First-principles data

formula; symmetry; method; remark; ΔH_f [eV atom⁻¹]
LiHSe; #40; r²SCAN+D4; -; -0.74
GeSi8C; #160; r²SCAN+SOC; -; 0.20
MoSiC2; #156; MACE-MPA-0 (machine-learned potential); -; 0.09
ScB3N4; #215; r²SCAN; -; -0.73
AlInMn4; #65; r²SCAN; doubtful: the reference from which the result counts may be unsound; 0.34
Zn4MgSr; #191; PBEsol+D3; -; -0.17
PtGeS2Se; C2/m; r²SCAN+rVV10; -; -0.45
La2O2ClI; #99; GGA-PBEsol; -; -3.10